1. substitutional Mn on the Al site at the Σ5 (310)[001] symmetric tilt grain boundary in L1₂-ordered Al$_{3}$Sc, substitutional at an Al site 1.9 Å from the GB plane, one solute per 1.06 nm²: r2SCAN meta-GGA (remark: not checked against measurements) energy of the segregated solute minus that of the solute on a substitutional site in bulk Al$_{3}$Sc -0.35 eV